{"compound": "(11-20) anti-CdCl2-type cesium oxide surface", "system": "8.3 Å slab", "method": "DFT-LDA", "remark": "doubtful: it includes the strain energy of another functional's geometry", "surface energy [J/m²]": 0.2}
{"compound": "Al3Co3WTi", "space_group": "P-4m2", "system": "Cr-for-W substitution (CrW), sublattice concentration 1/4", "method": "r2SCAN meta-GGA", "lattice constant a [Å]": 3.743, "lattice constant c [Å]": 7.691, "mean distance from the doped site to its 12 nearest neighbours [Å]": 2.640, "change in volume per atom [%]": -0.825}
{"compound": "(100) ZnCd4Te5 surface", "space_group": "I-4", "system": "5.1 Å slab", "method": "HSE06 hybrid DFT", "theoretical smallest direct gap [eV]": 2.466, "experiment": "Cd0.8Zn0.2Te (alloy, F-43m): optical gap = 1.57 eV (300 K, transmission cut-on energy, optical transmission)"}
{"compound": "(010) In5ZnPd6 surface", "space_group": "C2/m", "system": "13.7 Å slab", "method": "DFT-LDA", "remark": "doubtful: it includes the strain energy of another functional's geometry", "surface energy [J/m²]": 1.2}
{"compound": "CuAuY2Si2", "space_group": "P-6m2", "system": "Pt-for-Cu substitution (PtCu), sublattice concentration 1/4", "method": "HSE06 hybrid DFT", "density of states within about 0.4 eV of the Fermi level [states/eV per atom]": 0.222}
{"compound": "AlCu3Ni4", "space_group": "I4/mmm", "method": "DFT (PBEsol)", "remark": "without LO-TO splitting", "highest zone-center phonon [cm⁻¹]": 333}
{"compound": "AuAsTe", "system": "(010) film, about 8 Å thick (on the ordered crystal's own axes), with P for the outermost As", "method": "r2SCAN meta-GGA", "density of states within about 0.2 eV of the Fermi level [states/eV per atom]": 0.319}
{"compound": "Mg5In2Sn2", "space_group": "C2/m", "system": "(001) surface, 12.4 Å film", "method": "r2SCAN+SOC", "density of states within about 0.2 eV of the Fermi level [states/eV per atom]": 0.373}